Ca2PdPtO6 [P312]; PBEsol; G_VRH: 45.81 GPa; modulus of elasticity (Hill average): 120.1 GPa; maximum zone-centre vibrational frequency of the computational cell: 620.3 cm^-1; enthalpy of mixing ΔH_mix from the P6322 end members CaPdO3 and CaPtO3: -2.626 meV/atom; Voigt-Reuss-Hill Poisson ratio ν_VRH: 0.310; longitudinal acoustic velocity (polycrystalline average): 5.320 km/s
CaSi3 [I4/mmm, tetragonal], Sc substitutional on Ca (17-fold site), 1-in-16 replacement; r2SCAN+rVV10; electronic density of states near the Fermi level (within about 0.4 eV): 0.319 states/eV per atom
SnSb2Te4 [R-3m, rhombohedral], Re substitutional on Sn, 1-in-4 replacement; HSE06; theoretical gap between the highest occupied and lowest unoccupied levels: 0.186 eV; net spin magnetization integrated over the cell: 1 μB; highest spin moment of any atom: 0.846 μB
ordered WS0.25Te1.75 [Cm, monoclinic], neutral antisite Te on the W sublattice (site 3 of 4), relative to the pure elements, supercell of 24 atoms; rVV10; formation energy E_f: 2.73 eV
Zn5CdS5Se [P2, monoclinic]; PBEsol; atomic volume: 20.6 Å³ per atom
Nb2WCN2 [P-6m2, hexagonal], (11-20) surface, thickness t = 8.8 Å; r2SCAN; theoretical E_gap: 0.00 eV
Ga3Al3P4As2 [P3m1], neutral Al vacancy (site 3 of 3), 48-atom cell; LDA (remark: doubtful); net spin magnetization integrated over the cell: 1.021 μB
cristobalite-type GeO2 [P41212, tetragonal], (100) surface, thickness t = 10.0 Å; HSE06; theoretical E_gap: 5.26 eV; vs observed: bulk GeO2 (amorphous): optical gap = 5.63 eV
RbKPdBr4 [Pmmm, orthorhombic], neutral K vacancy, relative to the pure elements, supercell of 28 atoms; MACE-MPA-0 (machine-learned potential); formation energy E_f: 3.57 eV
Ti4Rh5Cu [P4/mmm, tetragonal], Co substitutional on Cu, 1-in-4 replacement; r2SCAN (remark: doubtful); substitution energy E_sub: 0.62 eV
HfSn3S8 [Pm, monoclinic], neutral Sn vacancy (site 1 of 3), supercell size: 24 atoms; optB88-vdW (remark: doubtful); net spin magnetization integrated over the cell: 0.215 μB; highest spin moment of any atom: 0.037 μB
Sr3Cu2O5 [Immm, orthorhombic], (010) surface, thickness t = 7.8 Å; GAM (remark: doubtful: it includes the strain energy of another functional's geometry); specific surface energy: 0.79 J m⁻²
NaBa3SbO6 [R-3c, rhombohedral], neutral antisite Na on the Ba sublattice, relative to the pure elements, supercell of 44 atoms; PET-OMat-S+D3(BJ) (machine-learned potential); formation energy E_f: 3.50 eV
beta-PbO2 [P42/mnm], (100) surface, 10.0 Å film; N12; specific surface energy: 0.73 J m⁻²
NaCuC2 [P4/mmm], (110) surface, 10.5 Å film; r2SCAN+rVV10; ionization potential: 5.32 eV
Zr4Ag [I4/mmm, tetragonal], neutral C interstitial defect, supercell size: 25 atoms; r2SCAN; electronic density of states near the Fermi level (within about 0.4 eV): 0.912 states/eV per atom
RbLi2F3 [Immm, orthorhombic], (100) surface, thickness t = 3.8 Å; mBEEF; E_vac − E_CBM: 1.04 eV
Al4PAs2Sb [I-42m], (100) surface, 11.5 Å film; SG4; E_vac − E_CBM: 4.70 eV
Ga3PAsSb [P-4m2, tetragonal], neutral antisite P on the As sublattice, relative to the pure elements, supercell of 24 atoms; PET-OMAD-S (machine-learned potential); formation energy E_f: -0.10 eV
ZrMo2Se4Te2 [Cm]; r2SCAN+D3(BJ); cell parameter a: 13.64 Å; lattice parameter b: 3.445 Å; unit cell dimension c: 10.50 Å; D_calc: 6.678 g/cc; ⟨d_NN⟩: 2.599 Å; angle between the a and c axes of the conventional cell: 120.6 °
YIn7 [Fm-3m, cubic], Tl substitutional on In (next to 10 In and 2 Y), 1-in-28 replacement; r2SCAN; cell parameter a: 9.377 Å; doped-site bond distance d_avg, averaged over the 12 nearest neighbours: 3.339 Å; relative variation of the volume per atom: 0.361 %
ordered Mg0.2Cd0.8Te [R3m, rhombohedral], (11-20) surface, thickness t = 4.6 Å; HSE06; specific surface energy: 0.21 J m⁻²
A15 Mo3Si [Pm-3n], Ir substituting for Mo, 1 in 24; r2SCAN+D3(BJ)-ATM; substitution energy E_sub: 0.93 eV
Hf2Zr3Sb3 [P63/mcm, hexagonal], neutral Sb vacancy, supercell size: 32 atoms; r2SCAN+SOC; electronic density of states near the Fermi level (within about 0.4 eV): 0.704 states/eV per atom